Calculated properties

According to r2SCAN+rVV10, a B atom (bonded to 3 Cl, and to O of the surface) of intact adsorbed BCl3 on amorphous Al2O3 surface with F at an areal density of 7.2 atoms/nm² (adsorbed at an areal density of 0.90/nm²) (remark: one small patch, and a learned potential made the glass; the surface is metastable, as it has a lower form; partly dissociated, with a bond stretched by over 18%; at best metastable, as a reacted form is lower; a bond of the surface opens) has a shortest bond length B-Cl of 1.78 Å, a longest bond length B-Cl of 2.08 Å, a bond length B-O (to the surface) of 1.41 Å and a height above the adsorbate-free surface's top heavy atom of 1.0 Å.